Simulation summary

Q: What does r2SCAN ΔSCF on HSE06 geometries give for an O atom (bonded to 3 Al at 1.78 to 1.81 Å; 5.2 Å into the amorphous Al2SiO5 from the interface at the N face (000-1) of GaN) in a stack of Al$_{2}$SiO$_{5}$ on (0001) GaN (remark: atoms' shifts narrowly missed their lab check; one small model of the interface)?
A: The O 1s chemical shift from the average binding energy in the bulk-like region of the amorphous Al$_{2}$SiO$_{5}$ is -0.10 eV.

Q: What does HSE06 ΔSCF give for an O atom (bonded to 1 Si at 1.65 Å and 2 Ga at 1.93 to 1.99 Å; 0.8 Å into the β-Ga2O3 from the interface) in a stack of β-Ga$_{2}$O$_{3}$(010) capped with amorphous SiO$_{2}$ (remark: atoms' shifts narrowly missed their lab check; one small model of the interface)?
A: The ΔE$_{B}$(O 1s) relative to the average inside β-Ga$_{2}$O$_{3}$ is 1.43 eV.

Task: estimate the HSE06 ΔSCF on r2SCAN geometries result for an O atom (neighbours Ga at 1.86 Å (which has 4 O), In at 2.13 Å (5 O), In at 2.24 Å (5 O), In at 2.25 Å (5 O); 2.49 Å from the defect) at an O vacancy holding two H (charge 0; as two H on metals; the missing O was bonded to 2 In and 1 Ga; nearest metals Ga at 1.7 Å, In at 2.0 Å, In at 2.4 Å, Ga at 3.3 Å and Zn at 3.8 Å) in underdense amorphous InGaZnO$_{4}$ of density 4.75 g/cm³ (remark: not checked against measurements; a learned potential made the glass).
Answer: O 1s core-level shift (CLS) from the mean O binding energy in the pristine film 0.02 eV

Q: What does HSE06 ΔSCF on r2SCAN+rVV10 geometries give for an O atom (in CO2; bonded to C, and to Hf of the surface; one of 2 alike) of reacted CO2 (turned into CHO3 (with OH from the slab, on Hf)) on surface-hydroxylated m-HfO$_{2}$(-111) (2.3 OH_t and 2.3 OH_br per nm²) (adsorption density 0.76 nm⁻²) (remark: not checked against measurements; other products may be lower)?
A: The O 1s core-level shift with respect to C-bound O in gaseous CO$_{2}$ is -4.08 eV.

Task: estimate the LAK ΔSCF on r2SCAN geometries result for an O atom (of a hydroxyl; neighbours In at 2.20 Å (which has 6 O), In at 2.20 Å (4 O), In at 2.25 Å (6 O); H at 0.999 Å; 1.0 Å from the defect) at an O vacancy holding two H (charge +2; as one H on metal and a hydroxyl; the missing O was bonded to 2 In, 1 Ga and 1 Zn; nearest metals In at 2.0 Å, In at 2.2 Å, Ga at 2.2 Å, Zn at 2.9 Å and Ga at 3.4 Å) in amorphous phase of In-Ga-Zn-O with 3:1:2 cation stoichiometry (remark: a learned potential made the glass; without the cell's charged background, about 0.2 eV higher per unit of positive charge).
Answer: O 1s core-level shift (CLS) from the mean O binding energy in the pristine film 1.36 eV

Q: What does LAK ΔSCF on r2SCAN geometries give for an O atom (bonded to 1 Ta at 1.72 Å; 4.0 Å into the amorphous Ta2O5 from the electrode's outer plane) in a stack of amorphous Ta$_{2}$O$_{5}$ layer between (001)-oriented TiN electrodes (remark: atoms' shifts narrowly missed their lab check; one small model of the interface; the shift's zero is unsure by a few tenths of an eV)?
A: The ΔBE(O 1s) vs. the mean in amorphous Ta$_{2}$O$_{5}$ at 3–5.5 Å from the metal is -0.86 eV.

Task: estimate the PBEsol ΔSCF on r2SCAN geometries result for a pair made of a missing O atom and Ag substituting for Zn in wurtzite zinc oxide (charge +1, atom: O with 3 Zn at 1.93 to 1.94 Å and 1 Ag at 2.28 Å, 2.3 Å from the defect) (remark: such values missed their lab check).
Answer: O 1s core-level shift (CLS) referenced to the ideal bulk crystal -0.23 eV

Task: estimate the HSE06 ΔSCF on r2SCAN geometries result for Cu substituting for Zr in monoclinic zirconia (charge -3, atom: O with 3 Zr at 2.05 to 2.17 Å, 3.1 Å from the defect) (remark: such values missed their lab check).
Answer: ΔE$_{B}$(O 1s) relative to the same site in the perfect lattice -1.30 eV and O 1s binding energy minus its site-averaged value in the defect-free lattice -1.05 eV

Task: estimate the HSE06 ΔSCF on r2SCAN geometries result for an O atom (neighbours Zn at 1.92 Å (which has 4 O), Zn at 1.99 Å (3 O), Zn at 2.09 Å (4 O); H at 2.29 Å; 1.69 Å from the defect) at an O vacancy holding one H (charge -1; as H on metal; the missing O was bonded to 1 In, 1 Ga and 2 Zn; nearest metals Zn at 1.9 Å, Ga at 1.9 Å, In at 2.2 Å, Zn at 2.3 Å and Zn at 3.4 Å) in amorphous phase of In-Ga-Zn-O with 5:1:6 cation stoichiometry (remark: not checked against measurements; a learned potential made the glass; it may ionize in a larger cell; metals trap two of the electrons, and in HSE06 such forms are almost never as stable as charge +1; without the cell's charged background, about 0.2 eV higher per unit of positive charge).
Answer: O 1s core-level shift (CLS) from the mean O binding energy in the pristine film -1.51 eV

Q: What does HSE06 ΔSCF on r2SCAN+rVV10 geometries give for an O atom (in a molecule with no bond to the surface; bonded to C; accepting an H bond from N) of intact adsorbed HCOOH on β-Si$_{3}$N$_{4}$(0001) surface with 6.0 NH$_{2}$ and 6.0 NH groups per nm² (adsorption density 0.67 nm⁻²) (remark: not checked against measurements)?
A: The O 1s core-level shift with respect to C-bound O in gaseous HCOOH is -2.61 eV.

Q: What does PBEsol ΔSCF on HSE06 geometries give for an O atom (bonded to 1 H at 0.96 Å and 1 Si at 1.61 Å with an angle of 121°; 5.3 Å into the amorphous SiO2 from the interface) in a stack of SiO$_{2}$/Si(001) (model 3) (remark: atoms' shifts narrowly missed their lab check; one small model of the interface)?
A: The O 1s chemical shift from the average binding energy in the bulk-like region of the amorphous SiO$_{2}$ is -0.25 eV, the ΔE$_{B}$(O 1s, initial state) relative to the amorphous SiO$_{2}$ interior mean is -0.60 eV and the O 1s binding-energy shift due to final-state effects (reference: average line inside the amorphous SiO$_{2}$ film) is 0.35 eV.

Task: estimate the HSE06 ΔSCF result for an O atom (bonded to 3 Hf at 1.99 to 2.14 Å; 2.0 Å into the amorphous HfO2 from the interface) in a stack of HfO$_{2}$ on (110) GaAs (remark: atoms' shifts narrowly missed their lab check; one small model of the interface).
Answer: O 1s chemical shift from the average binding energy in the bulk-like region of the amorphous HfO$_{2}$ -0.37 eV

Task: estimate the HSE06 ΔSCF on r2SCAN geometries result for an O atom (of a hydroxyl; neighbours Ga at 2.15 Å (which has 5 O), In at 2.19 Å (6 O), In at 2.27 Å (3 O); H at 0.969 Å; 0.97 Å from the defect) at interstitial H (charge -1; as a hydroxyl; nearest metals In at 2.6 Å, Ga at 2.6 Å, In at 2.6 Å, Ga at 2.9 Å and Ga at 3.3 Å) in amorphous phase of In-Ga-Zn-O with 1:2:1 cation stoichiometry (remark: a learned potential made the glass; metals trap two of the electrons, and in HSE06 such forms are almost never as stable as charge +1; includes a lasting rearrangement of the glass; without the cell's charged background, about 0.2 eV higher per unit of positive charge).
Answer: O 1s core-level shift (CLS) from the mean O binding energy in the pristine film 1.46 eV

Q: What does PBEsol ΔSCF on HSE06 geometries give for an O atom (bonded to 1 H at 0.99 Å, 1 Ga at 1.88 Å and 1 In at 2.23 Å; bonded to the added H; 3.8 Å into the amorphous InGaZnO4 from the interface) at interstitial H (charge +1; 4.7 Å into the amorphous InGaZnO4 from the interface) in a stack of Al$_{2}$O$_{3}$ on InGaZnO$_{4}$ (both amorphous) (remark: atoms' shifts narrowly missed their lab check; one small model of the interface; includes a wider rearrangement of the stack; not converged with the cell's size)?
A: The ΔE$_{B}$(O 1s) relative to the same atom in the defect-free system is 1.50 eV and the O 1s initial-state shift referenced to the same atom without the defect is 0.83 eV.

Task: estimate the r2SCAN ΔSCF result for C on Si's site next to a vacancy of Si in alpha-quartz SiO2 [P3221] (charge 0, atom: O with 2 O at 1.42 to 1.49 Å, part of the defect) (remark: such values missed their lab check).
Answer: O 1s core-level shift (CLS) referenced to the ideal bulk crystal 2.66 eV, O 1s initial-state CLS vs. defect-free bulk 3.52 eV and core-hole screening component of the oxygen 1s XPS chemical shift vs. the defect-free crystal -0.86 eV

Q: What does HSE06 ΔSCF give for an O atom (bonded to 2 Al at 1.72 to 1.93 Å and 1 In at 2.11 Å; 2.4 Å from the defect's centre; 0.9 Å into the amorphous Al2O3 from the interface) at an O vacancy (charge +2; 0.1 Å into the amorphous In3GaZn2O8 from the interface) in a stack of Al$_{2}$O$_{3}$ on In$_{3}$GaZn$_{2}$O$_{8}$ (both amorphous) (remark: atoms' shifts narrowly missed their lab check; one small model of the interface; includes a wider rearrangement of the stack; atoms move off their sites; includes this model's interface dipole)?
A: The ΔBE(O 1s) vs. the interior mean of defect-free amorphous In$_{3}$GaZn$_{2}$O$_{8}$ is 0.83 eV.

Q: What does PBEsol ΔSCF on HSE06 geometries give for an O atom (bonded to 2 Si at 1.61 to 1.69 Å with an angle of 134°; 3.5 Å from the defect's centre; 0.9 Å into the amorphous SiO2 from the Si/SiO2 interface at the channel's lower face) at a Si dangling bond (backed by three Si) (charge -1; 0.4 Å into the Si from the Si/SiO2 interface at the channel's lower face) in a stack of La-doped HfO2/SiO2 on Si(001) (remark: atoms' shifts narrowly missed their lab check; one small model of the interface)?
A: The O 1s CLS vs. the average BE in the interior of the defect-free a-SiO$_{2}$ layer atop the channel is -1.24 eV, the initial-state part of the O 1s shift (relative to the mean line inside the amorphous SiO2 on the channel's upper face without the defect) is -0.45 eV and the final-state (screening) part of the O 1s shift (relative to the mean line inside the amorphous SiO2 on the channel's upper face without the defect) is -0.79 eV.

Q: What does PBEsol ΔSCF on r2SCAN+rVV10 geometries give for an O atom (in OH; bonded to H, and to 3 Mo of the surface; one of 2 alike) of reacted H2O2 (split into 2 × OH (on Mo)) on pristine Mo(110) (adsorption density 0.89 nm⁻²) (remark: not checked against measurements; other products may be lower)?
A: The ΔE$_{B}$(O 1s) relative to H$_{2}$O$_{2}$(g) (O bound to H and O) after adding Φ of the adsorbate-free surface is -3.73 eV.

Task: estimate the r2SCAN ΔSCF result for an O atom (neighbours Ga at 1.78 Å (which has 4 O), Ga at 1.91 Å (5 O), In at 2.15 Å (6 O)) in amorphous phase of In-Ga-Zn-O with 2:1:2 cation stoichiometry (quenched, defect-free, sample ID 4) (remark: not checked against measurements; a learned potential made the glass).
Answer: O 1s core-level shift (CLS) from the mean O binding energy in the pristine film -0.11 eV

Task: estimate the PBEsol ΔSCF on r2SCAN+rVV10 geometries result for a surface O atom (bonded to H and 2 La, and to Mo of the adsorbate; donating an H bond to O; 0.3 Å below the adsorbate-free surface's top heavy atom) beside the adsorbed product of the step O-H* + MoO2Cl2 → O-MoO2Cl* + HCl on hydroxylated hexagonal La2O3(0001), with 10.0 OH per nm² (coverage 0.83 per nm²) (remark: its lab check passed, but had no case like this; one of several forms of this termination; the surface is metastable, as it has a lower form; the substrate's O line converged slowly; the product may have lower forms; a little less sure, as it converged slowly).
Answer: XPS chemical shift of O 1s from the substrate component 2.91 eV

Q: What does r2SCAN ΔSCF on r2SCAN+rVV10 geometries give for an O atom (bonded to H and S) of intact adsorbed MeSO3H on pristine Cu(111) (adsorption density 1.14 nm⁻²) (remark: not checked against measurements)?
A: The core-level O 1s binding-energy shift (relative to O bonded to H and S in gaseous MeSO3H, after adding the adsorbate-free surface's work function) is -2.20 eV, the initial-state part of the O 1s shift (relative to O bonded to H and S in gaseous MeSO3H, after adding the adsorbate-free surface's work function) is 0.42 eV and the final-state (screening) part of the O 1s shift (relative to O bonded to H and S in gaseous MeSO3H, after adding the adsorbate-free surface's work function) is -2.62 eV.

Q: What does r2SCAN ΔSCF give for a random atom in amorphous phase of In-Ga-Zn-O with 2:1:3 cation stoichiometry (defect-free) (remark: not checked against measurements; a learned potential made the glass)?
A: The O 1s XPS binding energy shift from the oxygen average of the defect-free film, mean of the 4 sites coordinated to 3 In and 1 Zn is -0.07 eV, the mean O 1s core-level binding-energy shift over the 3 sites bonded to 1 In, 1 Ga and 2 Zn (relative to the O mean in the defect-free film) is 0.09 eV, the avg. ΔBE(Zn 2p) (4 sites, vs. mean Zn BE of the defect-free film) is 0.25 eV, the Zn 2p core-level binding energy shift relative to the Zn average in the defect-free film (minimum over 4 sites) is -0.04 eV, the E$_{b}$(Zn 2p, highest of 4 sites) − E$_{b}$(Zn 2p, defect-free film mean) is 0.87 eV and the intersite spread in the chemical shift of the Zn 2p photoelectron binding energy (1σ, 4 sites) is 0.42 eV.

Task: estimate the LAK ΔSCF on r2SCAN geometries result for an O atom (of a hydroxyl; neighbours Ga at 1.89 Å (which has 5 O), Zn at 1.93 Å (4 O); H at 0.995 Å; 0.99 Å from the defect) at interstitial H (charge +1; as a hydroxyl; nearest metals Ga at 2.3 Å, Zn at 2.4 Å, Ga at 2.8 Å, In at 3.1 Å and Zn at 3.2 Å) in amorphous phase of In-Ga-Zn-O with 4:2:3 cation stoichiometry (remark: a learned potential made the glass; without the cell's charged background, about 0.2 eV higher per unit of positive charge).
Answer: O 1s core-level shift (CLS) from the mean O binding energy in the pristine film 1.59 eV

Q: What does PBEsol ΔSCF on r2SCAN+rVV10 geometries give for an O atom (bonded to H, and to Ti of the surface) of intact adsorbed OH on TiN(100) (clean surface) (adsorption density 0.86 nm⁻²) (remark: not checked against measurements)?
A: The ΔBE(O 1s) vs. O bonded to 2 H in gas-phase H$_{2}$O, after adding the work function Φ of the adsorbate-free surface is -5.87 eV.